At the r2SCAN level, Ni12Pt2Si7 [P-6] shows a ⟨V_Bader⟩(Ni) of 10.8 Å^3, a ⟨V_Bader⟩(Pt) of 17.1 Å^3 and a ⟨V_Bader⟩(Si) of 10.3 Å^3. According to r2SCAN+rVV10, ordered BiSBr0.5Cl0.5 [Pmm2] has a ⟨V_Bader⟩(Bi) of 21.8 Å^3, a ⟨V_Bader⟩(S) of 29.9 Å^3, a ⟨V_Bader⟩(Br) of 37.5 Å^3 and a ⟨V_Bader⟩(Cl) of 32.4 Å^3. At the r2SCAN level, RbCdGaF6 [Imma] shows a ⟨V_Bader⟩(Rb) of 27.6 Å^3, a ⟨V_Bader⟩(Cd) of 14.6 Å^3, a ⟨V_Bader⟩(Ga) of 6.3 Å^3 and a ⟨V_Bader⟩(F) of 15.0 Å^3. At the r2SCAN+U level, Ba3Ti2VO8 [P-3m1] shows a ⟨V_Bader⟩(Ba) of 23.3 Å^3, a ⟨V_Bader⟩(Ti) of 8.1 Å^3, a ⟨V_Bader⟩(V) of 9.8 Å^3 and a ⟨V_Bader⟩(O) of 15.2 Å^3. According to r2SCAN, Pd2Cu4Au3 [C2/m] has a ⟨V_Bader⟩(Pd) of 15.6 Å^3, a ⟨V_Bader⟩(Cu) of 11.1 Å^3 and a ⟨V_Bader⟩(Au) of 17.8 Å^3. At the r2SCAN level, Tm3Ru2Ge3 [Cmcm] shows a ⟨V_Bader⟩(Tm) of 16.0 Å^3, a ⟨V_Bader⟩(Ru) of 21.5 Å^3 and a ⟨V_Bader⟩(Ge) of 21.0 Å^3. At the r2SCAN+rVV10 level, YAg(IO3)4 [Cc] shows a ⟨V_Bader⟩(Ag) of 17.9 Å^3, a ⟨V_Bader⟩(Y) of 12.3 Å^3, a ⟨V_Bader⟩(I) of 16.1 Å^3 and a ⟨V_Bader⟩(O) of 14.5 Å^3. At the r2SCAN+rVV10 level, HfGeSe4 [Cmc2_1] shows a ⟨V_Bader⟩(Hf) of 13.0 Å^3, a ⟨V_Bader⟩(Ge) of 17.4 Å^3 and a ⟨V_Bader⟩(Se) of 28.9 Å^3. At the r2SCAN level, La5Ni2Sb [I4/mcm] shows a ⟨V_Bader⟩(La) of 26.9 Å^3, a ⟨V_Bader⟩(Ni) of 25.6 Å^3 and a ⟨V_Bader⟩(Sb) of 41.0 Å^3. According to r2SCAN, La4CoAu2 [C2/m] has a ⟨V_Bader⟩(La) of 27.0 Å^3, a ⟨V_Bader⟩(Co) of 24.8 Å^3 and a ⟨V_Bader⟩(Au) of 34.6 Å^3. According to r2SCAN+U, ScTaVO6 [P4_2nm] has a ⟨V_Bader⟩(Sc) of 8.3 Å^3, a ⟨V_Bader⟩(Ta) of 9.0 Å^3, a ⟨V_Bader⟩(V) of 6.9 Å^3 and a ⟨V_Bader⟩(O) of 12.7 Å^3. At the r2SCAN+rVV10 level, RuBr4F6 [P2_1/c] shows a ⟨V_Bader⟩(Ru) of 9.3 Å^3, a ⟨V_Bader⟩(Br) of 28.7 Å^3 and a ⟨V_Bader⟩(F) of 14.7 Å^3. At the r2SCAN+rVV10 level, C15H13AgN8O3 [P-1] shows a ⟨V_Bader⟩(Ag) of 21.2 Å^3, a ⟨V_Bader⟩(C) of 10.4 Å^3, a ⟨V_Bader⟩(O) of 15.9 Å^3, a ⟨V_Bader⟩(N) of 12.3 Å^3 and a ⟨V_Bader⟩(H) of 6.0 Å^3. At the r2SCAN level, Rb2ZrF6 [Cmcm] shows a ⟨V_Bader⟩(Rb) of 23.6 Å^3, a ⟨V_Bader⟩(Zr) of 9.4 Å^3 and a ⟨V_Bader⟩(F) of 14.3 Å^3. According to r2SCAN+rVV10, Co5RhTe12 [C2/m] has a ⟨V_Bader⟩(Co) of 12.0 Å^3, a ⟨V_Bader⟩(Rh) of 17.4 Å^3 and a ⟨V_Bader⟩(Te) of 28.6 Å^3. At the r2SCAN level, SrSe2O5 [P-1] shows a ⟨V_Bader⟩(Sr) of 16.6 Å^3, a ⟨V_Bader⟩(Se) of 16.6 Å^3 and a ⟨V_Bader⟩(O) of 15.7 Å^3. According to r2SCAN, Nb4Ru5Al [P4/mmm] has a ⟨V_Bader⟩(Nb) of 13.1 Å^3, a ⟨V_Bader⟩(Ru) of 19.0 Å^3 and a ⟨V_Bader⟩(Al) of 6.0 Å^3. At the r2SCAN+U level, Cs2RbCoF6 [Immm] shows a ⟨V_Bader⟩(Cs) of 35.0 Å^3, a ⟨V_Bader⟩(Rb) of 23.2 Å^3, a ⟨V_Bader⟩(Co) of 7.2 Å^3 and a ⟨V_Bader⟩(F) of 15.5 Å^3. At the r2SCAN+U level, Ba3FeRu2O9 [P6_3mc] shows a ⟨V_Bader⟩(Ba) of 21.4 Å^3, a ⟨V_Bader⟩(Fe) of 7.5 Å^3, a ⟨V_Bader⟩(Ru) of 10.1 Å^3 and a ⟨V_Bader⟩(O) of 12.1 Å^3. According to r2SCAN, Rb2NaNp3O12 [R-3m] has a ⟨V_Bader⟩(Rb) of 31.4 Å^3, a ⟨V_Bader⟩(Na) of 8.4 Å^3, a ⟨V_Bader⟩(Np) of 13.4 Å^3 and a ⟨V_Bader⟩(O) of 17.3 Å^3. At the r2SCAN level, BaP2TeS8 [R-3] shows a ⟨V_Bader⟩(Ba) of 27.4 Å^3, a ⟨V_Bader⟩(P) of 10.4 Å^3, a ⟨V_Bader⟩(Te) of 21.0 Å^3 and a ⟨V_Bader⟩(S) of 26.9 Å^3. At the r2SCAN+rVV10 level, TlAuCl5 [P-1] shows a ⟨V_Bader⟩(Tl) of 25.7 Å^3, a ⟨V_Bader⟩(Au) of 20.3 Å^3 and a ⟨V_Bader⟩(Cl) of 29.3 Å^3. At the r2SCAN level, Sc9Ga3O2 [P-3m1] shows a ⟨V_Bader⟩(Sc) of 13.3 Å^3, a ⟨V_Bader⟩(Ga) of 33.9 Å^3 and a ⟨V_Bader⟩(O) of 11.9 Å^3. At the r2SCAN level, Mn3Ni7Ge2 [I4/mmm] shows a ⟨V_Bader⟩(Mn) of 10.2 Å^3, a ⟨V_Bader⟩(Ni) of 11.8 Å^3 and a ⟨V_Bader⟩(Ge) of 13.9 Å^3. According to r2SCAN, Heusler Fe2TiSb has a ⟨V_Bader⟩(Fe) of 13.2 Å^3, a ⟨V_Bader⟩(Ti) of 9.9 Å^3 and a ⟨V_Bader⟩(Sb) of 19.3 Å^3. According to r2SCAN+rVV10, WMo2Te4Se2 [P3m1] has a ⟨V_Bader⟩(W) of 16.4 Å^3, a ⟨V_Bader⟩(Mo) of 15.2 Å^3, a ⟨V_Bader⟩(Te) of 30.0 Å^3 and a ⟨V_Bader⟩(Se) of 27.4 Å^3. At the r2SCAN level, YbB6 [Pm-3m] shows a ⟨V_Bader⟩(Yb) of 15.4 Å^3 and a ⟨V_Bader⟩(B) of 9.0 Å^3. According to r2SCAN, NiIn2 [Fddd] has a ⟨V_Bader⟩(Ni) of 14.5 Å^3 and a ⟨V_Bader⟩(In) of 20.1 Å^3. According to r2SCAN, Nb2W4Si5 [Ibam] has a ⟨V_Bader⟩(Nb) of 14.0 Å^3, a ⟨V_Bader⟩(W) of 15.6 Å^3 and a ⟨V_Bader⟩(Si) of 14.1 Å^3. At the r2SCAN+rVV10 level, C12H14O4S [P2_1] shows a ⟨V_Bader⟩(C) of 9.7 Å^3, a ⟨V_Bader⟩(H) of 6.3 Å^3, a ⟨V_Bader⟩(O) of 17.3 Å^3 and a ⟨V_Bader⟩(S) of 7.1 Å^3. According to r2SCAN+rVV10, Ba3V2Se3S4 [P6_3] has a ⟨V_Bader⟩(Ba) of 26.9 Å^3, a ⟨V_Bader⟩(V) of 10.1 Å^3, a ⟨V_Bader⟩(Se) of 36.5 Å^3 and a ⟨V_Bader⟩(S) of 28.9 Å^3. At the r2SCAN level, ScZrCo [Cmc21] shows a ⟨V_Bader⟩(Sc) of 13.3 Å^3, a ⟨V_Bader⟩(Zr) of 19.9 Å^3 and a ⟨V_Bader⟩(Co) of 24.8 Å^3.